Calculated properties

Within PBEsol, Li$_{9}$B$_{3}$Sb$_{2}$ (space group Immm) is found to have an E$_{f}$ of -0.35 eV/atom.
Zr$_{2}$V$_{2}$O$_{9}$ (space group Cmce) was studied in r²SCAN, where its E$_{f}$ equals -3.08 eV/atom.
SrMg$_{2}$RuH$_{8}$ (space group P$\bar{3}$m1) was studied in r²SCAN, where its E$_{f}$ equals -0.50 eV/atom.
Within r²SCAN, Cd$_{2}$PI (space group Pna2$_{1}$) is found to have an E$_{f}$ of -0.40 eV/atom.
Within r2SCAN+rVV10, Y$_{2}$NiTe$_{6}$ (space group Amm2) is found to have an E$_{f}$ of -0.92 eV/atom.
TlIBr$_{2}$ (space group R$\bar{3}$m) was studied in r2SCAN+rVV10, where its E$_{f}$ equals -0.49 eV/atom.
Li$_{2}$BeF$_{4}$ (space group Fddd) was studied in r2SCAN+rVV10, where its E$_{f}$ equals -3.32 eV/atom. When Li2BeF4 (R-3) is measured, the formation enthalpy is -2274 kJ/mol (298 K).
Within HSE06+D3, In(NH$_{3}$)$_{2}$HF$_{2}$ (space group C2/m) is found to have an E$_{f}$ of -0.87 eV/atom.
LaNiCd$_{2}$ (space group Cmcm) was studied in r²SCAN, where its E$_{f}$ equals -0.36 eV/atom.
Within r²SCAN, LiCuGa$_{2}$ (space group Fm$\bar{3}$m) is found to have an E$_{f}$ of -0.19 eV/atom.
Cs$_{2}$ScInI$_{6}$ (space group P$\bar{3}$m1) was studied in r2SCAN+rVV10, where its E$_{f}$ equals -1.38 eV/atom.
LaBiS (space group P4/nmm) was studied in r²SCAN, where its E$_{f}$ equals -1.71 eV/atom.
Th$_{3}$Tc$_{3}$Ga$_{8}$ (space group Immm) was studied in r²SCAN, where its E$_{f}$ equals -0.47 eV/atom.
LiSc$_{2}$O$_{3}$ (space group P$\bar{3}$m1) was studied in PBEsol, where its E$_{f}$ equals -3.02 eV/atom.
BaLa$_{2}$PdO$_{5}$ (space group P4/mbm) was studied in r²SCAN, where its E$_{f}$ equals -2.90 eV/atom.
RbAuF6 (space group R-3) was studied in r²SCAN, where its E$_{f}$ equals -1.65 eV/atom.
Y3Pa2Ir3 (space group P63/mcm) was studied in r²SCAN, where its E$_{f}$ equals -0.74 eV/atom.
PbInSe$_{2}$ (space group R$\bar{3}$m) was studied in r²SCAN, where its E$_{f}$ equals -0.57 eV/atom.
ThPtGe (space group P6$_{3}$mc) was studied in r²SCAN, where its E$_{f}$ equals -1.20 eV/atom.
Within r2SCAN+rVV10, MgCuSb (space group F$\bar{4}$3m) is found to have an E$_{f}$ of -0.13 eV/atom.
HfPS (space group P4/nmm) was studied in r²SCAN, where its E$_{f}$ equals -1.29 eV/atom.
Within r2SCAN+rVV10, CaGa$_{2}$P$_{2}$ (space group P6$_{3}$/mmc) is found to have an E$_{f}$ of -0.81 eV/atom.
Within r2SCAN+D4, HTeO$_{2}$Cl (space group P2$_{1}$2$_{1}$2$_{1}$) is found to have an E$_{f}$ of -1.02 eV/atom.
Sr$_{3}$W$_{2}$O$_{9}$ (space group C2/c) was studied in r²SCAN, where its E$_{f}$ equals -2.92 eV/atom.
Within r2SCAN+rVV10, Li3H2F (space group Immm) is found to have an E$_{f}$ of -1.37 eV/atom.
TlYO2 (space group P63/mmc) was studied in HSE06, where its E$_{f}$ equals -2.39 eV/atom.
Hf2Nb3H (space group I-4m2) was studied in r²SCAN, where its E$_{f}$ equals -0.10 eV/atom.
Within r²SCAN, CaRh$_{2}$Sn (space group Fm$\bar{3}$m) is found to have an E$_{f}$ of -0.58 eV/atom.
BeIn$_{2}$O$_{4}$ (space group I4/mmm) was studied in HSE06, where its E$_{f}$ equals -1.50 eV/atom.
MgAgGe (space group P4/nmm) was studied in r²SCAN, where its E$_{f}$ equals -0.08 eV/atom.
Within vdW-DF-cx, NaInZrBr$_{6}$ (space group R3) is found to have an E$_{f}$ of -1.29 eV/atom.
GeBr (space group P$\bar{3}$m1) was studied in r2SCAN+rVV10, where its E$_{f}$ equals -0.40 eV/atom.